Simulation summary

[r²SCAN] EuB2O3F2 [Pmn21]: mass density = 5.52 g cm⁻³, signed distance to the hull of all other phases (positive above) = 50 meV per atom, E_coh per atom = 6.22 eV/atom
[r²SCAN] La₂Cd₇Bi₇ [Cm]: mass density = 7.84 g cm⁻³, signed distance to the hull of all other phases (positive above) = 46 meV per atom, E_coh per atom = 2.25 eV/atom, total density of states (TDOS) at EF = 0.22 per eV per atom